* Pd₄ZnAl₃ (R3): r2SCAN, from the optical spectrum plasma energy of the free electrons 5.64 eV
* Ru₂InP (Pmmn), spin-orbit: if heavy: r²SCAN resistivity at 300 K of a square wire 8 nm wide in r2SCAN, with any correction for spin-orbit coupling 26.3 μΩ cm
* Si₂(CN₂)N₂ (Cmc2₁): BSE on r2SCAN linear dichroism of the C K edge 21.00 Mb, depth of the C K edge's first peak under the conduction band by the Bethe-Salpeter equation 4.4 eV
* Ba₃GaN₃ (Pnma): HSEsol net magnetic moment 0.00 μB per atom
* CsFeAlH6 (P312), (0001) surface, another cut, no spin: r2SCAN+rVV10 (remark: may be polar) surface energy 0.91 J/m²
* Ca₃Mg₆Sn₂Si₃ (P6₃/m), (11-20) facet: r²SCAN surface energy 0.82 J/m²
* Mg₂ZnN₂ (Ibca): r²SCAN density 3.97 g/cm³, energy above competing phases 19 meV/atom, cohesive energy 3.55 eV/atom
* CsTlZrTe₂Se (P2₁/c): r²SCAN theoretical band gap 0.51 eV
* La₃AlTiTe₇ (P6₃): an independent-particle absorption spectrum (r2SCAN, shifted to HSE06's gap) theoretical height of the onset of absorption above the band gap 0.02 eV, birefringence at 589 nm 0.442, refractive index at 589 nm 3.19
* Ge2V2O7 (C2/c): r2SCAN+U shear modulus 44 GPa, Young's modulus 116 GPa
* Zn₂GeS₄ (I-4): r²SCAN theoretical band gap 2.42 eV
* Ba₂GeP₄ (I-42d): r²SCAN net magnetic moment 0.00 μB per atom